{"formula": "methyl-terminated amorphous SiO2 (model SiOCH, 2.8 Si-CH3 nm⁻² and 1.4 OH nm⁻²) with WF6 chemisorbed via O-H* + WF6 → O-WF5* + HF", "case": "reaction WF5* + H2 → WHF4* + HF, lateral cell area: 1.45 nm²", "xc": "rev-vdW-DF2//r2SCAN+rVV10", "remark": "not checked against measurements; one patch of a glass that a learned potential made; the slab may have a lower form", "surface reaction barrier starting from the adsorbed state [eV]": 1.78, "apparent barrier (transition state vs. separated reactants) [eV]": 1.68, "reaction energy to the adsorbed products, relative to the separated reactants [eV]": 1.37, "ΔE, separated reactants → separated products [eV]": 1.61, "byproduct desorption energy, E_des [eV]": 0.24}